Calculated properties

* (0001)-oriented hexagonal Al₃Rh surface (P6₃/mmc), film 15.5 angstroms in thickness: r2SCAN+rVV10 (remark: doubtful: it includes the strain energy of another functional's geometry) surface formation energy 1.72 J/m^2
* (010)-oriented monoclinic ordered CdS₀.₄Se₀.₄Te₀.₂ surface (Cm), film 6.4 angstroms in thickness: r2SCAN+SOC (remark: doubtful: it includes the strain energy of another functional's geometry) surface formation energy 0.39 J/m^2
* (110)-oriented half-Heusler AsIrZr surface, film 8.6 angstroms in thickness: DFT-r2SCAN surface formation energy 1.81 J/m^2
* (010)-oriented orthorhombic PtSi₂Ti surface (Pmn2₁), film 11.1 angstroms in thickness: BEEF-vdW (remark: doubtful: it includes the strain energy of another functional's geometry) surface formation energy 1.59 J/m^2
* (001)-oriented tetragonal TiV surface (P4/nmm), film 19.3 angstroms in thickness: MACE-MPA-0 (machine-learned potential) surface formation energy 1.46 J/m^2
* Ti3Ni2 (P4/mmm), (110) surface, 8.4 Å film: DFT-r2SCAN surface formation energy 1.72 J/m^2
* (10-10)-oriented hexagonal Al₆Au₃Sr₂ surface (P-62m), film 20.6 angstroms in thickness: vdW-DF2 (remark: doubtful: it includes the strain energy of another functional's geometry) surface formation energy 1.11 J/m^2
* (100)-oriented orthorhombic Al₂Ba₃Ge₂ surface (Immm), film 10.8 angstroms in thickness: DFT-PBEsol surface formation energy 0.85 J/m^2
* (100)-oriented tetragonal HfNi₂Si₂ surface (P4/nmm), film 3.7 angstroms in thickness: PET-OMat-S (machine-learned potential) surface formation energy 1.81 J/m^2
* Sc4GeTe4 (C2/m), (110) surface, 3.8 Å film: DFT-HSE06 (remark: doubtful: it includes the strain energy of another functional's geometry) surface formation energy 0.68 J/m^2
* (11-20)-oriented rhombohedral C₃NTi₂V₂ surface (R-3m), film 4.4 angstroms in thickness: DFT-HSE06 (remark: doubtful: it includes the strain energy of another functional's geometry) surface formation energy 3.54 J/m^2
* (001)-oriented tetragonal Rh₂Ru surface (I4/mmm), film 22.7 angstroms in thickness: DFT-PBEsol surface formation energy 2.72 J/m^2
* (11-20)-oriented trigonal In₃NiPd surface (P-3m1), film 8.9 angstroms in thickness: r2SCAN+rVV10 surface formation energy 1.20 J/m^2
* (100)-oriented tetragonal Ge₂MoZr₂ surface (P4/mbm), film 13.6 angstroms in thickness: DFT-r2SCAN surface formation energy 2.35 J/m^2
* CaAuCuGe2 (I-4m2), (100) surface, 4.2 Å film: DFT-PBEsol surface formation energy 0.95 J/m^2
* (101)-oriented tetragonal OPRhY surface (P4/nmm), film 10.5 angstroms in thickness: DFT-HSE06 (remark: doubtful: it includes the strain energy of another functional's geometry) surface formation energy 0.96 J/m^2
* (110)-oriented tetragonal MnN₂Ni surface (I-42d), film 6.0 angstroms in thickness: HSEsol (remark: doubtful: it includes the strain energy of another functional's geometry) surface formation energy 1.34 J/m^2
* (11-20)-oriented rhombohedral Ni₃Sn₂Zr₂ surface (R3m), film 6.5 angstroms in thickness: PET-OMat-S (machine-learned potential) surface formation energy 1.50 J/m^2
* (111)-oriented cubic OSc₆Sn₂ surface (Fm-3m), film 20.5 angstroms in thickness: DFT (LDA) (remark: doubtful: it includes the strain energy of another functional's geometry) surface formation energy 1.45 J/m^2
* (100)-oriented tetragonal GeIr₂LaP surface (P4/nmm), film 6.2 angstroms in thickness: DFT-r2SCAN surface formation energy 1.22 J/m^2
* (100)-oriented tetragonal Ag₂Cu surface (P4/nmm), film 9.9 angstroms in thickness: DFT (LDA) (remark: doubtful: it includes the strain energy of another functional's geometry) surface formation energy 1.44 J/m^2
* (110)-oriented tetragonal CuHfTi surface (P4/nmm), film 4.3 angstroms in thickness: DFT-HSE06 (remark: doubtful: it includes the strain energy of another functional's geometry) surface formation energy 2.04 J/m^2
* (100)-oriented orthorhombic CaHfS₃ surface (Pnma), film 13.9 angstroms in thickness: DFT-PBEsol surface formation energy 0.71 J/m^2
* (001)-oriented monoclinic F₆Na₃Sc surface, film 12.2 angstroms in thickness: PET-MAD-S 1.6 (machine-learned potential) surface formation energy 0.55 J/m^2